La₃Ga₃Al (space group No. 2); LDA; mean density of states in a window of roughly ±0.4 eV centred on E_F 0.726 states/eV per atom
Sc₅Zr₃N₈ (space group No. 166), point defect C(N) (next to 3 Sc and 3 Zr), on 1 of 16 sublattice sites; PBEsol; mean density of states in a window of roughly ±0.4 eV centred on E_F 0.185 states/eV per atom
Ti₂Ni₃Cu (space group No. 164), point defect Ni(Ti)×, 36-atom simulation cell; vdW-DF2 (remark: doubtful: a reported test of magnetic order or of stability may not show what is said of it); mean density of states in a window of roughly ±0.4 eV centred on E_F 0.828 states/eV per atom
Mg₃Pb₃Cu₄In₄ (space group No. 12); BEEF-vdW; mean density of states in a window of roughly ±0.4 eV centred on E_F 0.343 states/eV per atom
InAl₃N₃As (space group No. 6), point defect Ge(As), on 1 of 4 sublattice sites; HSE06; mean density of states in a window of roughly ±0.4 eV centred on E_F 0.102 states/eV per atom
NiCuAl₃ (space group No. 156), point defect Fe(Ni), 16.7% Fe doping; PBEsol; mean density of states in a window of roughly ±0.4 eV centred on E_F 0.234 states/eV per atom
Sc6PtCu5 (space group Cmmm); r²SCAN; mean density of states in a window of roughly ±0.4 eV centred on E_F 0.664 states/eV per atom
InGaB₃Sb₅ (space group No. 8); LDA; mean density of states in a window of roughly ±0.4 eV centred on E_F 0.102 states/eV per atom
MoIr₂Co (space group No. 38); r²SCAN; mean density of states in a window of roughly ±0.4 eV centred on E_F 0.587 states/eV per atom; spin polarization ratio near the Fermi energy 11.85 %; largest on-site spin moment 1.571 μB
BaGe3 (space group I4/mmm); HSE06; mean density of states in a window of roughly ±0.4 eV centred on E_F 0.321 states/eV per atom
Hf₄Zr₂TiN₇ (space group No. 160); vdW-DF3-opt1; mean density of states in a window of roughly ±0.4 eV centred on E_F 0.339 states/eV per atom
Ta₇Nb (space group No. 139), point defect Zr(Ta) (site 1 of 3), 7.14% Zr doping; HSE06; mean density of states in a window of roughly ±0.4 eV centred on E_F 1.144 states/eV per atom